According to DFT-HSE06, RuBaAs2 in No. 166 (remark: doubtful) has an average band velocity magnitude at EF of 3.699 10⁵ m/s.

According to r2SCAN+SOC, ZrGa2 in P6/mmm (+1.5% shear strain between [0001] and [11-20]) (remark: doubtful) has an average band velocity magnitude at EF of 4.726 10⁵ m/s.

At the DFT-r2SCAN level, RhMnHf2 in No. 123 (under uniaxial strain of +1.6% in the [110] direction, other dimensions fixed) (remark: doubtful) shows an average band velocity magnitude at EF of 4.316 10⁵ m/s.

At the LAK level, germanium antimonide (GeSb) in No. 225 (in the AuSb lattice) (remark: doubtful) shows an average band velocity magnitude at EF of 14.61 10⁵ m/s.

According to DFT-PBEsol, AgPdEr2 in No. 123 (remark: doubtful) has an average band velocity magnitude at EF of 0.994 10⁵ m/s.

According to DFT-PBEsol, LaBa3 in No. 25 (in the Ba3Sr lattice) (remark: doubtful) has an average band velocity magnitude at EF of 1.806 10⁵ m/s.

According to MS-PBEl, IrLa in No. 166 (remark: doubtful) has an average band velocity magnitude at EF of 2.487 10⁵ m/s.

According to r2SCAN+SOC, ZnPdSrBa in No. 160 (in the BaSrPdAl lattice) (remark: doubtful) has an average band velocity magnitude at EF of 3.318 10⁵ m/s.

At the PBEsol+D3 level, CaGe in Cmcm (+3% biaxial strain in the (001) plane) (remark: doubtful) shows an average band velocity magnitude at EF of 3.761 10⁵ m/s.

According to vdW-DF-C09, Nb2CrMn in Fm-3m (on the lattice of Nb2CrRu) (remark: doubtful) has an average band velocity magnitude at EF of 3.887 10⁵ m/s.

According to DFT-PBEsol, SnAu2Li in No. 225 (remark: doubtful) has an average band velocity magnitude at EF of 10.18 10⁵ m/s.

At the DFT-HSE06 level, Cu2YLa in No. 225 (remark: doubtful) shows an average band velocity magnitude at EF of 4.553 10⁵ m/s.

At the AM05 level, AgAu in P4/nmm (on the lattice of AgIn) (remark: doubtful) shows an average band velocity magnitude at EF of 10.70 10⁵ m/s.

At the DFT-PBEsol level, PdAu in No. 59 (remark: doubtful) shows an average band velocity magnitude at EF of 3.200 10⁵ m/s.

According to mBEEF, NbRuMo2 in F-43m (remark: doubtful) has an average band velocity magnitude at EF of 3.471 10⁵ m/s.

At the DFT-PBEsol level, Co2ZrCa in No. 123 (in the CaZrIr2 lattice) (remark: doubtful) shows an average band velocity magnitude at EF of 2.754 10⁵ m/s.

At the MGGAC level, Nb2CN in No. 156 (remark: doubtful) shows an average band velocity magnitude at EF of 3.391 10⁵ m/s.

At the DFT (LDA) level, ZnZrSc2 in No. 123 shows an average band velocity magnitude at EF of 2.463 10⁵ m/s.

At the DFT (LDA) level, ScMgGe2 in No. 123 (remark: doubtful) shows an average band velocity magnitude at EF of 6.594 10⁵ m/s.

At the WC level, CuAu I ([001] axis strained uniaxially by -0.8%) (remark: doubtful) shows an average band velocity magnitude at EF of 9.323 10⁵ m/s.

At the TM level, AuNbZr2 in No. 123 (remark: doubtful) shows an average band velocity magnitude at EF of 3.716 10⁵ m/s.

At the SOGGA level, Zr2TiAu in P4/mmm (on the lattice of Zr2TiCu) (remark: doubtful) shows an average band velocity magnitude at EF of 2.747 10⁵ m/s.

At the AM05 level, PtZn2 in I4/mmm (on the lattice of PtAu2) (remark: doubtful) shows an average band velocity magnitude at EF of 8.224 10⁵ m/s.

According to DFT-HSE06, GaIrSr2 in No. 160 (remark: doubtful) has an average band velocity magnitude at EF of 4.626 10⁵ m/s.